First-principles data

Crystal & Symmetry & Functional & Thermal pressure coefficient along the a axis at 300 K [MPa/K] & Thermal pressure slope ∂P_th/∂T along b at 300 K [MPa/K] & c-axis thermal pressure coefficient at 300 K [MPa/K] \\
\hline
MAX-phase Ti2GaN & - & r2SCAN & 4.1 & 4.1 & 3.8 \\
niobium arsenide & I41md & r2SCAN & 3.5 & 3.5 & 3.0 \\